At the rev-vdW-DF2 level, CH$_3$C(C)CHCCH$_2$ on Ru(0001) shows a minimum bond length from adsorbed-species carbon to surface ruthenium of 1.99 Å and a maximum C–C bond distance in the adsorbate of 1.50 Å.